{"formula": "Y3Ir8In", "sg": "R3m", "xc": "r2SCAN", "Bader partial charge averaged over Y sites [e]": 1.75, "Bader partial charge averaged over Ir sites [e]": -0.75, "Bader partial charge averaged over In sites [e]": 0.75}
{"formula": "Mn2AuGe2", "sg": "Pmma", "xc": "r2SCAN", "Bader partial charge averaged over Mn sites [e]": 0.60, "Bader partial charge averaged over Au sites [e]": -0.57, "Bader partial charge averaged over Ge sites [e]": -0.32}
{"formula": "CsIBr4", "sg": "C2/c", "xc": "r²SCAN+rVV10", "Bader partial charge averaged over Cs sites [e]": 0.86, "Bader partial charge averaged over I sites [e]": 0.81, "Bader partial charge averaged over Br sites [e]": -0.42}
{"formula": "Ti₇Bi₃", "sg": "C2/m", "xc": "r2SCAN", "Bader partial charge averaged over Ti sites [e]": 0.64, "Bader partial charge averaged over Bi sites [e]": -1.49}
{"formula": "Hf₃Fe₂In", "sg": "P4/mmm", "xc": "r2SCAN", "Bader partial charge averaged over Hf sites [e]": 1.15, "Bader partial charge averaged over Fe sites [e]": -1.27, "Bader partial charge averaged over In sites [e]": -0.90}
{"formula": "RbUSe₂F", "sg": "P2₁/m", "xc": "r²SCAN+rVV10", "Bader partial charge averaged over Rb sites [e]": 0.85, "Bader partial charge averaged over U sites [e]": 2.15, "Bader partial charge averaged over Se sites [e]": -1.13, "Bader partial charge averaged over F sites [e]": -0.75}
{"formula": "NiPt₃Zn₂", "sg": "P4/mmm", "xc": "r2SCAN", "Bader partial charge averaged over Ni sites [e]": 0.45, "Bader partial charge averaged over Pt sites [e]": -0.60, "Bader partial charge averaged over Zn sites [e]": 0.68}
{"formula": "SrMg₂ZnF₈", "sg": "Cmmm", "xc": "r2SCAN", "Bader partial charge averaged over Sr sites [e]": 1.71, "Bader partial charge averaged over Mg sites [e]": 1.80, "Bader partial charge averaged over Zn sites [e]": 1.53, "Bader partial charge averaged over F sites [e]": -0.85}
{"formula": "Mg₅O(OH)₈", "sg": "P-3m1", "xc": "r²SCAN+rVV10", "Bader partial charge averaged over Mg sites [e]": 1.76, "Bader partial charge averaged over O sites [e]": -1.48, "Bader partial charge averaged over H sites [e]": 0.56}
{"formula": "Rb₂K₂BeP₂", "sg": "R-3m", "xc": "r²SCAN+rVV10", "Bader partial charge averaged over Rb sites [e]": 0.73, "Bader partial charge averaged over K sites [e]": 0.75, "Bader partial charge averaged over Be sites [e]": 1.50, "Bader partial charge averaged over P sites [e]": -2.23}
{"formula": "GeSbP", "sg": "Pm", "xc": "r²SCAN+rVV10", "Bader partial charge averaged over Ge sites [e]": 0.49, "Bader partial charge averaged over Sb sites [e]": 0.10, "Bader partial charge averaged over P sites [e]": -0.59}
{"formula": "Cs₃MnBr₇", "sg": "P4/mbm", "xc": "r²SCAN+U+rVV10", "Bader partial charge averaged over Cs sites [e]": 0.86, "Bader partial charge averaged over Mn sites [e]": 1.44, "Bader partial charge averaged over Br sites [e]": -0.57}